Calculated properties

ordered KI₀.₇₅Cl₀.₂₅ (space group Im3̄m, #229) by PBEsol -> enthalpy of formation -1.64 eV/atom
ordered Sc₀.₅In₀.₅N (space group P4/nmm, #129), neutral V_Sc defect, 32-atom cell, chemical potentials of the pure elements by MACE-MPA-0 (machine-learned potential) -> formation enthalpy 6.65 eV
InAlO₃ (space group P6₃/mmc, #194), neutral V_Al defect, 30-atom supercell by RPBE -> total magnetic moment per cell 3 μB, largest local spin magnetic moment μ_spin 0.562 μB
TiMoS₂Te₂ (space group P3m1, #156), Sc_Ti defect, 1 out of 4 by r2SCAN -> density of states N(E) averaged over approximately EF ± 0.4 eV 0.311 states/eV per atom
CoRu (space group Cmcm, #63) by MACE-MPA-0 (machine-learned potential) -> enthalpy of formation 0.15 eV/atom
rock-salt indium nitride, (001) face, t_film = 7.0 Å by PBE (remark: doubtful: it includes the strain energy of another functional's geometry) -> surface energy per unit area 0.67 J m⁻²
HfSn2, (0001) film, about 13 Å thick, with Sb for the outermost Sn by PBEsol -> average nearest-neighbor distance 2.936 Å, height difference Δz between the highest and lowest atoms 10.43 Å, first-neighbor distance from a substitutional site to the film's host atoms 3.032 Å
Hf₂Al₃ (space group Fdd2, #43) by PET-OMat-S (machine-learned potential) -> enthalpy of formation -0.43 eV/atom
epsilon-FeSi-type nickel monosilicide, neutral Ni_Si defect, Ni-rich limit, 32-atom supercell by PET-OMat-S (machine-learned potential) -> formation enthalpy -2.23 eV
In2WO6 (space group P42/mnm), (001) surface, 14.5 Å film by r2SCAN -> E_vac − E_CBM 3.11 eV
BaZnAsF (space group P4/nmm, #129), neutral V_Zn defect, 32-atom supercell by PBE (remark: doubtful: the moment doesn't fit the electron count, so bands are partly filled on this k-mesh) -> total magnetic moment per cell 0.667 μB, largest local spin magnetic moment μ_spin 0.132 μB
lanthanum yttrium oxide (LaYO₃) (space group P3m1, #156), (112̄0) face, t_film = 3.8 Å by PBE0@PBE -> ionization energy 5.93 eV
Ga₃AsSb₂ (space group P3m1, #156), neutral V_Sb defect (site 1 of 2), 24-atom supercell by PBEsol (remark: doubtful) -> density of states N(E) averaged over approximately EF ± 0.4 eV 0.163 states/eV per atom
YSc₂InN₄ (space group I4/mmm, #139), Pb_Sc defect, 1 out of 8 by PET-OMat-S (machine-learned potential) -> energy of substitution 6.04 eV
B1 sodium hydride, (001) face, t_film = 21.5 Å by rSCAN -> ionization energy 4.47 eV
MoO3 (space group Pm-3m), Ta substituting for Mo, 1 in 8 by PBEsol (remark: doubtful) -> density of states N(E) averaged over approximately EF ± 0.4 eV 0.228 states/eV per atom
Ga₃PO₇ (space group R3m, #160), neutral Oᵢ defect, 33-atom cell, chemical potentials of the pure elements by rSCAN (remark: doubtful: it includes the strain energy of another functional's geometry) -> formation enthalpy 2.30 eV
double perovskite BYNO, (110) face, t_film = 12.0 Å by HSE06@PBE -> E_vac − E_CBM 2.47 eV
RuGe (space group Pm3̄m, #221), neutral Oᵢ defect, Ru-rich limit, 32-atom supercell by SevenNet-0 (machine-learned potential) -> formation enthalpy 0.24 eV
ThCoSi3 (space group I4mm), (100) surface, 8.3 Å film by PBEsol -> vacuum work function 3.93 eV
LiLa₄CuO₈ (space group Cmmm, #65), neutral Fᵢ defect, 28-atom supercell by LDA -> maximum atomic displacement in the host lattice 0.361 Å
TaW, (010) thin film, ~9 Å slab cut parallel to the {110} planes of the cubic parent structure by PBEsol -> density of states N(E) averaged over approximately EF ± 0.2 eV 0.793 states/eV per atom
Ca₂Cd₂SbAsI₂ (space group Fmm2, #42) by WC (remark: doubtful) -> mh* (harmonic average over directions) 1.721 m_0
HfWCN (space group P3m1, #156), Zr_Hf defect, 1 out of 9 by PET-OMAD-S (machine-learned potential) -> energy of substitution -0.01 eV
HfZrCN (space group R3m), (11-20) surface, 9.8 Å film by r2SCAN -> density of states N(E) averaged over approximately EF ± 0.2 eV 0.342 states/eV per atom
ordered In₀.₄Al₀.₆As (space group Imm2, #44) by LDA (remark: doubtful: it includes the strain energy of another functional's geometry) -> enthalpy of formation -0.37 eV/atom
orthorhombic chromium(II) iodide, ultrathin sheet, 4L by PBE+U -> largest local spin magnetic moment μ_spin 3.808 μB
FeCo₂ (space group P6̄m2, #187), (112̄0) face, t_film = 4.9 Å by r2SCAN -> total magnetic moment per atom 2.23 μ_B/atom
marcasite-type ruthenium ditelluride, (100) face, t_film = 5.3 Å by PBEsol -> vacuum work function 4.69 eV
CsKS (space group F-43m), (110) surface, 5.5 Å film by HSE06@PBE -> theoretical band-gap energy 2.60 eV
TiMo₂SiC₄ (space group P3m1, #156) by r2SCAN -> density of states N(E) averaged over approximately EF ± 0.4 eV 0.465 states/eV per atom
ordered CdS₀.₅Se₀.₅ (space group R3m, #160), (112̄0) face, t_film = 6.3 Å by PBEsol -> average nearest-neighbor distance 2.507 Å, vertical distance between the film's topmost and bottommost nuclei 4.678 Å, min. internuclear distance 2.454 Å